DFT results

Sn5SSe2Te2 (Imm2); LDA; formation energy -0.31 eV/atom
orthorhombic SiCO4 (C222_1, #20), under an applied pressure of 15 GPa; GGA-PBE; lattice constant a 5.995 Å; lattice constant b 6.015 Å; lattice constant c 5.860 Å; density 3.272 g/cm³; mean distance to the nearest neighbour 1.422 Å; shortest distance from C to its first shell of neighbours 1.378 Å
cubic copper monobromide (Pa-3, #205); GGA-PBEsol; formation energy -0.30 eV/atom; vs experiment: CuBr (F-43m): formation enthalpy = -0.549 eV/atom (298 K)
tetragonal lead zirconate titanate 50/50 (P4/mmm, #123), Cmmm symmetry prior to relaxation; MS2; energy relative to the P4/mmm structure 0.00 meV/atom